Calculated properties

Crystal, Symmetry, System, Method, Remark, Result
pair of identically oriented InSe monolayers undergoing interlayer slip from AbbA BccB to AbbA CaaC stacking, -, "at +2% biaxial strain, sites lettered from the bottom, anions in capitals", DFT-LDA, not checked against measurements, "in-plane lattice constant held at that of the equally strained single layer 4.030 Å; shift in the vacuum electrostatic potential step, Δ(V_above − V_below) -1.4 mV; switchable 2D polarization (half the absolute change in out-of-plane dipole moment per unit area) 0.006 pC/m; interlayer slip barrier 25.12 meV per unit cell; interlayer sliding barrier per unit area 1.786 meV/Å^2; maximum interlayer shear stress 395 MPa"
4H-SiC, P6_3mc, "H_i–Mg_Si, 4H polytype, charge +1, spin 1, on the quasi-cubic site of Si, about Cs symmetry, nucleus: Si with 4 C at 1.85 to 1.88 Å, 1.85 Å from the atom with the most spin, mean of 2 alike", PBEsol on HSE06 geometries, the isotropic part lacks core polarization, isotropic hyperfine constant a(²⁹Si) 8.04 MHz; b(²⁹Si) (A∥ = a + 2b) 0.23 MHz
gas-phase reaction AlI3 + H2O → AlI2(OH) + HI, -, -, r2SCAN-D4//PBE0-D3(BJ), not checked against measurements; the saddle lies below the separated products; the reactants first form a complex; the barrier from the reactants' complex may be much higher, "apparent enthalpy barrier of the single step at 298 K, relative to infinitely separated reactants -15.2 kJ mol⁻¹"
Ge, -, "F_i–C_Ge, at the measured lattice, charge -1, atom: F with 4 Ge at 2.11 to 2.58 Å and 1 C at 2.67 Å, part of the defect", HSE06 ΔSCF on r2SCAN geometries, "such values missed their lab check, which had only other elements; one k-point can split like atoms by about 0.3 eV", ΔEB(F 1s) relative to F_i (q = -1) 0.82 eV
"InGaZnO4 (amorphous, low density, 5.24 g/cm³)", -, "O atom (bonded to 2 In and 1 Ga; 2.93 Å from the defect) at interstitial H (charge -1; as H on metal; nearest metals Zn at 1.7 Å, Zn at 1.8 Å, Zn at 3.5 Å, Ga at 3.6 Å and In at 3.7 Å)", HSE06 on r2SCAN geometries, such values missed their lab check; a learned potential made the glass; usually not the lowest form at this charge; includes a lasting rearrangement of the glass, ¹⁷O quadrupolar coupling constant C_Q 4.99 MHz
non-crystalline SiO2 layer over a non-crystalline InGaZnO4 underlayer, -, O atom (bonded to 1 Si at 1.59 Å and 1 In at 2.00 Å with an angle of 144°; 2.6 Å from the defect's centre; 1.1 Å into the amorphous SiO2 from the interface) at an O vacancy (charge +2; 1.3 Å into the amorphous InGaZnO4 from the interface) in a stack, PBEsol ΔSCF on HSE06 geometries, atoms' shifts narrowly missed their lab check; one small model of the interface; includes a wider rearrangement of the stack; atoms move off their sites, final-state component of the O 1s CLS vs. the same atom in the defect-free cell -0.10 eV
a (111) superlattice of perovskite SrTiO3 and CaZrO3, -, "3 and 1 cation planes in turn, stress-free, space group R3, pseudocubic axes a ≤ b ≤ c, single domain at 0 K and fixed strain", DFT (PBEsol), "the same calculation in r2SCAN+rVV10 missed its lab check; the cell is polar, so this may be a frozen ferroelectric's response; omits the quantum motion that keeps real SrTiO3 non-polar", "cross-plane relative permittivity εr between applied fields of ±1 MV/cm 63.8; polarization induced by 1 MV/cm (normal to the layers, in the stiffer sense) 4.82 μC/cm²; energy density stored at 1 MV/cm (normal to the layers, in the stiffer sense) 2.33 J/cm³; polarization induced by 1 MV/cm (normal to the layers, in the softer sense) 6.31 μC/cm²; energy density stored at 1 MV/cm (normal to the layers, in the softer sense) 3.34 J/cm³"
an isolated pair of neutral Kr and Ta atoms, -, "lowest electronic state found, relative to the separate atoms", scalar-relativistic ωB97M-V, "not checked against measurements; lacks spin-orbit coupling, which matters here", interaction energy at a separation of 1.1 Å 144.2 eV; interaction energy at a separation of 1.2 Å 96.09 eV; interaction energy at a separation of 1.3 Å 64.66 eV; interaction energy at a separation of 1.4 Å 43.82 eV; interaction energy at a separation of 1.5 Å 29.85 eV; interaction energy at a separation of 1.6 Å 20.41 eV
HfCp2Me2 adsorbed on amorphous SiO2 with 4.1 OH per nm², -, "coverage 0.69 per nm², intact", r2SCAN+rVV10, "one small patch, and a learned potential made the glass; the surface is metastable, as it has a lower form", closest nonbonded contact between adsorbate C and surface H 2.10 Å; largest Δd(Hf-C) on adsorption -0.028 Å
"clean Si(001)-2×1, strained by −1.5% in its plane", -, "reaction BH3(g) → BH2* + H* (dissociative adsorption) at the two atoms of one dimer (bare Si and bare Si), 2.29 nm² cell", HSE06-D3(BJ)//r2SCAN+rVV10, not checked against measurements, adsorption energy before reaction (negative if bound) -2.10 eV; reaction energy from separated reactants to product -2.05 eV
PdGa5, I4/mcm, r2SCAN structure, r2SCAN+SOC, -, average Fermi velocity 9.91 ×10⁵ m/s
amorphous Al2O3 on amorphous SiO2, -, O atom (bonded to 1 Si at 1.61 Å and 1 Al at 1.72 Å with an angle of 122°; 4.0 Å from the defect's centre; 0.8 Å into the amorphous SiO2 from the interface) at interstitial H (charge -1; 0.3 Å into the amorphous SiO2 from the interface) in a stack, PBEsol ΔSCF on HSE06 geometries, atoms' shifts narrowly missed their lab check; one small model of the interface; includes a wider rearrangement of the stack; atoms move off their sites; includes this model's interface dipole, screening contribution to the O 1s binding-energy shift with respect to the average inside the a-Al2O3 without the defect 0.30 eV
H-covered Si(001)-2×1, -, "reaction Cl(g) + H* → HCl(g) (abstraction by a radical) at a surface Ge atom next to Ge, 2.36 nm² cell", r2SCAN+rVV10, -, "ZPE correction to the reaction energy, separated reactants → separated products -0.02 eV"
Er-doped polar orthorhombic HfO2 (Pca2₁) with Er on 12.5% of cation sites and charge-compensating vacancies on 3.12% of O sites, -, "stress-free, one quasi-random Hf28Er4O62 cell, lowest unconstrained path found for polarization reversal in 32 formula units", HSE06 on r2SCAN+rVV10 geometries, 4f levels left out, calculated bandgap (at the transition state) 5.65 eV
perovskite BaTiO3 with 2 Sn for Ti in 8 formula units, -, "one quasi-random cell, stress-free, space group Cm", r2SCAN+rVV10, not checked against measurements, maximum displacement d_max of O from its ideal site 0.08 Å
CHCHC adsorbed on the Ru(0001) surface precovered with 11.8 × 10^14 O atoms/cm², -, 1.02 nm² cell, r2SCAN+rVV10//rev-vdW-DF2, "the same calculation in rev-vdW-DF2 missed its lab check on clean surfaces; the layer rearranges into a higher form than its reference, and a lower one may exist", formation energy ΔEf with respect to gaseous CH4 and H2 4.63 eV; change in adsorption energy relative to the clean surface (positive = weaker binding) 1.81 eV
the reaction Co(iPr-dad)2* → Co(iPr-dad)* + iPr-dad* on Al/Co-terminated CoAl(110), -, "iPr-dad: 1,4-diisopropyl-1,4-diazabutadiene", harmonic transition-state theory on rev-vdW-DF2, this method missed its lab check on barriers; DFT didn't follow the whole path, "log₁₀ of the forward rate constant kf (s⁻¹) at 200 °C 7.5; log₁₀ of the forward rate constant kf (s⁻¹) at 300 °C 8.8; log₁₀ of the forward rate constant kf (s⁻¹) at 400 °C 9.7; common logarithm of the rate constant of the back reaction in s⁻¹ per site, at 300 °C and unit coverages -13.7; log₁₀ of the surface reaction probability per collision from the gas phase at 300 °C 0.0"
SrF2(111), -, "reaction Sr* + 2 F* + 2 Al(CH3)3(g) → Sr vacancy + Sr(CH3)2(g) + 2 AlF(CH3)2(g) at a top Sr atom (originally bonded to 7 F), 1.29 nm² cell", rev-vdW-DF2//r2SCAN+rVV10, r2SCAN+rVV10 missed its lab check on which materials etch, overall reaction energy per atom removed 7.49 eV
cubic In2O3, -, "Cr_In, on the In site with 6 O neighbours at a mean 2.19 Å, net spin 1 μB at charge +2 and 2 μB at charge +1", DD-r2SCAN, the host also self-traps holes; such values missed their lab check, E_abs for hole photoemission to the valence band from q = +2 (vertical) 2.09 eV
amorphous InZnO_x (In/Zn = 1/2), -, "Zn atom (neighbours O at 1.95, 1.98 and 1.99 Å; nearest metal Zn at 2.65 Å; 2.04 Å from the defect) at an O vacancy holding one H (charge 0; as H on metal; the missing O was bonded to 1 In and 3 Zn; nearest metals Zn at 2.0 Å, Zn at 2.2 Å, Zn at 2.3 Å, In at 2.4 Å and Zn at 2.7 Å)", DFT (r2SCAN), not checked against measurements; a learned potential made the glass; it may ionize in a larger cell; the isotropic part lacks core polarization; this form is never the stable one in HSE06, ⁶⁷Zn Fermi contact coupling constant 234 MHz; smallest-magnitude principal value of the ⁶⁷Zn hyperfine tensor 222 MHz; principal ⁶⁷Zn HFCC (middle in magnitude) 226 MHz; largest-magnitude principal value of the ⁶⁷Zn hyperfine tensor 254 MHz
gas-phase dissociative electron attachment e⁻ + TiCl(OMe)2 → TiCl(OMe) + OCH3⁻, -, -, PBE0-D3(BJ)//ωB97X-D3(BJ), not checked against measurements, thermodynamic threshold (T = 0 K) 3.05 eV
"post-reactive complex for MoO2Br2 + AlI3 → MoO2BrI + AlBrI2 (ligand exchange, gas phase)", -, singlet, ωB97X-D3(BJ), -, scissile Mo–Br bond distance 2.98 Å; Mayer bond order of the Mo–Br bond broken in the reaction 0.41; scissile Al–I bond distance 4.29 Å; Mayer bond order of the Al–I bond broken in the reaction 0.00; Mo-I bond distance (bond that forms during the reaction) 2.55 Å; bond order (Mayer) of the Mo–I bond formed on going from reactants to products 1.33
beta-Ga2O3, C2/m, "Sb on Ga's site, octahedral Ga site, neutral, 1e20 defects/cm³, averaged over directions", PBEsol (partly with r2SCAN force constants) + T-matrix and Boltzmann transport, the same calculation in r2SCAN missed its lab check, κph at T = 200 K 18.2 W m⁻¹ K⁻¹; κph at T = 400 K 9.63 W m⁻¹ K⁻¹; κph at T = 600 K 6.69 W m⁻¹ K⁻¹
adsorbed layer of NH on Si-terminated CoSi2(111), -, 1.12 nm² cell, r2SCAN+rVV10//rev-vdW-DF2, not checked against measurements, "E_form per adsorbate (mean, 0.9 nm⁻², reference states NH3(g), H2(g)) 0.42 eV"